[transition-state theory on rev-vdW-DF2//r²SCAN+rVV10] amorphous Si3N4 with 4.3 NH2 and 4.3 NH per nm², reaction [CH2O3S]H* + RuO4 → [CH2O3S]ORuO2(OH)* at a full inhibitor layer of methanesulfonic acid (bound by MeSO3H + NH2* → CH3SO3* + NH3; 3.4 per nm²), less one molecule per cell,, 1.16 nm² cell, gas at 10 Pa (remark: not checked against measurements; an unconfirmed saddle; its edge-sharing tetrahedra may be unusually reactive; one patch of a glass that a learned potential made; the slab has a lower form; with estimated vibrations): log10 of the site-normalised net rate (s⁻¹) at 150 °C, parallel reactions not considered = -8.5, log10 of the site-normalised net rate (s⁻¹) at 250 °C, parallel reactions not considered = -7.0, log10 of the site-normalised net rate (s⁻¹) at 350 °C, parallel reactions not considered = -7.4
[transition-state theory on HSE06-D3(BJ)//r²SCAN+rVV10] amorphous SiO2 surface with an OH density of 4.1 nm⁻², reaction O-H* + Hf(NMe2)4 → O-Hf(NMe2)3* + HNMe2 (Hf(NMe2)4 = tetrakis(dimethylamido)hafnium) at a full inhibitor layer of dichlorodimethylsilane (bound by SiMe2Cl2 + H* → SiC2H6Cl* + HCl; 2.8 per nm²), 1.45 nm² cell, gas at 10 Pa (remark: not checked against measurements; from a constrained structure, not a true saddle; one patch of a glass that a learned potential made; the slab has a lower form; with estimated vibrations): log10 of the site-normalised net rate (s⁻¹) at 150 °C, parallel reactions not considered = -0.7, log10 of the site-normalised net rate (s⁻¹) at 250 °C, parallel reactions not considered = -1.6, log10 of the site-normalised net rate (s⁻¹) at 350 °C, parallel reactions not considered = -2.2
[transition-state theory on rev-vdW-DF2//r²SCAN+rVV10] bare TiN(100) surface, reaction Ru(dmbd)(CO)3 → Ru(dmbd)(CO)2* + CO* (Ru(dmbd)(CO)3 = tricarbonyl(2,3-dimethylbutadiene)ruthenium) at a full inhibitor layer of pyridine (bound by pyridine → C5H4N* + ½ H2; 4.5 per nm²), less one molecule per cell,, 1.78 nm² cell, gas at 10 Pa (remark: not checked against measurements; its electronic state is in doubt; the product can fall back, so it assumes a further step that takes 1 s; with estimated vibrations): log10 of the site-normalised net rate (s⁻¹) at 150 °C, parallel reactions not considered = -20.6, log10 of the site-normalised net rate (s⁻¹) at 250 °C, parallel reactions not considered = -19.8, log10 of the site-normalised net rate (s⁻¹) at 350 °C, parallel reactions not considered = -19.2
[transition-state theory on HSE06-D3(BJ)//r²SCAN+rVV10] bare noncrystalline Al2O3, reaction [C4H12NSi]* + Hf(NMe2)4 → NMe2* + [C4H12NSi]Hf(NMe2)3* (Hf(NMe2)4 = tetrakis(dimethylamido)hafnium) at a full inhibitor layer of (dimethylamino)trimethylsilane (bound by SiMe3(NMe2) → SiC4H12N* + CH3*; 0.9 per nm²), 1.11 nm² cell, gas at 10 Pa (remark: not checked against measurements; a higher saddle may lie on the way; an unconfirmed saddle; one patch of a glass that a learned potential made; the product can fall back, so it assumes a further step that takes 1 s; with estimated vibrations): log10 of the site-normalised net rate (s⁻¹) at 150 °C, parallel reactions not considered = -6.6, log10 of the site-normalised net rate (s⁻¹) at 250 °C, parallel reactions not considered = -8.6, log10 of the site-normalised net rate (s⁻¹) at 350 °C, parallel reactions not considered = -10.1
[transition-state theory on optB88-vdW//r²SCAN+rVV10] clean ruthenium (0001) surface, reaction Hf(OtBu)4 → C16H35HfO4* + H* (by C-H scission; Hf(OtBu)4 = tetrakis(tert-butoxo)hafnium) at a full inhibitor layer of (dimethylamino)trimethylsilane (bound by SiMe3(NMe2) → SiC5H14N* + ½ H2; 1.9 per nm²), 1.57 nm² cell, gas at 10 Pa (remark: not checked against measurements; an unconfirmed saddle; assumes that the H is carried off; the inhibitors move aside, over an unknown barrier; with estimated vibrations): log10 of the site-normalised net rate (s⁻¹) at 150 °C, parallel reactions not considered = -6.7, log10 of the site-normalised net rate (s⁻¹) at 250 °C, parallel reactions not considered = -6.5, log10 of the site-normalised net rate (s⁻¹) at 350 °C, parallel reactions not considered = -6.4
[transition-state theory on r²SCAN+rVV10] bare W(110), reaction WCl5 → WCl4* + Cl* at a full inhibitor layer of acetic acid (bound by AcOH → C2H3O2* + ½ H2; 7.4 per nm²), less one molecule per cell,, 1.48 nm² cell, gas at 10 Pa (remark: not checked against measurements; each molecule is taken to wait as the bound ion; the adsorbed precursor is ionized, so this holds only at about one per cell; the inhibitors move aside, over an unknown barrier; the product can fall back, so it assumes a further step that takes 1 s; with estimated vibrations): log10 of the site-normalised net rate (s⁻¹) at 250 °C, parallel reactions not considered = -9.1, log10 of the site-normalised net rate (s⁻¹) at 400 °C, parallel reactions not considered = -9.9, log10 of the site-normalised net rate (s⁻¹) at 550 °C, parallel reactions not considered = -10.6
[transition-state theory on ωB97M-V//r²SCAN+rVV10] hydroxylated (-111) surface of monoclinic ZrO2, with 4.5 bridging OH groups per nm², reaction O-H* + Hf(NMe2)4 → O-Hf(NMe2)3* + HNMe2 (Hf(NMe2)4 = tetrakis(dimethylamido)hafnium) at a full inhibitor layer of (dimethylamino)trimethylsilane (bound by SiMe3(NMe2) + H* → SiC3H9* + C2H7N; 3.0 per nm²), 1.33 nm² cell, gas at 10 Pa (remark: not checked against measurements; from a constrained structure, not a true saddle; the final products' energy is unknown; with estimated vibrations): log10 of the site-normalised net rate (s⁻¹) at 150 °C, parallel reactions not considered = -44.9, log10 of the site-normalised net rate (s⁻¹) at 250 °C, parallel reactions not considered = -37.9, log10 of the site-normalised net rate (s⁻¹) at 350 °C, parallel reactions not considered = -33.1
[transition-state theory on optB88-vdW//r²SCAN+rVV10] amorphous Ta2O5 surface with an OH density of 4.7 nm⁻², reaction Ru(tmm)(CO)3 → Ru(tmm)(CO)2* + CO (Ru(tmm)(CO)3 = tricarbonyl(trimethylenemethane)ruthenium) at a full inhibitor layer of acetic acid (bound by AcOH + OH* → C2H3O2* + H2O; 3.9 per nm²), 1.27 nm² cell, gas at 10 Pa (remark: not checked against measurements; an unconfirmed saddle; one patch of a glass that a learned potential made; the reference layer relaxed to a lower form; the separated products may be too high; the slab has a lower form; with estimated vibrations): log10 of the site-normalised net rate (s⁻¹) at 150 °C, parallel reactions not considered = -8.6, log10 of the site-normalised net rate (s⁻¹) at 250 °C, parallel reactions not considered = -7.1, log10 of the site-normalised net rate (s⁻¹) at 350 °C, parallel reactions not considered = -6.0